We ran r2SCAN with HSE06 band edges on a P dopant on a S site (P(S)) in neodymium sulfide Nd10S19 (P42/n, No. 86) (8g (0.08, 0.61, 0.75)) (remark: further charges may be stable; 4f levels left out) and found that its transition level ε(+/-) measured from the VBM is 0.41 eV and its transition level ε(+/-) measured down from the CBM is 0.79 eV.

When a vacant Ta site (Va(Ta)) in cubic double perovskite barium yttrium tantalate is calculated with r2SCAN with HSE06 band edges (remark: The perfect crystal gains by a distortion that a defect or a carrier set off in another calculation, so it is probably unstable at 0 K, and these numbers are for the undistorted form), the number of singly occupied orbitals in the +3 charge state is 2, the number of singly occupied orbitals in the +2 charge state is 1, the number of singly occupied orbitals in the -1 charge state is 0.00, the number of singly occupied orbitals in the -3 charge state is 0.00, the number of singly occupied orbitals in the -4 charge state is 1 and the number of singly occupied orbitals in the -5 charge state is 0.00.

We ran HSE06 on ordered Bi2Se1.5S1.5 (Pmc21, No. 26) and found that its calculated monolayer energy gap is 1.86 eV.

We ran r2SCAN with HSE06 band edges on a native Ge interstitial (Ge(i)) in Ge(TeO3)2 (P21/c, No. 14) (optimal growth conditions for forming the defect) (remark: further charges may be stable) and found that its formation energy with the Fermi level at midgap is 4.10 eV.